Computed values

Q: What does rev-vdW-DF2 give for the band of the Si-Si stretch of Si bonded to C, two O and Si (mixed with the motion of the slab's own bonds; one mode per cell) at the reacting site after the step Si-H* + Si(nPr)(OMe)3 → Si-Si(nPr)(OMe)2* + MeOH on hydrogen-terminated silicon (100)-(2×1) with one hydrogen atom at each end of every dimer (lateral cell size 1.2 nm²) (remark: the product may have lower forms)?
A: The average interatomic distance in the bonds that stretch is 2.366 angstrom.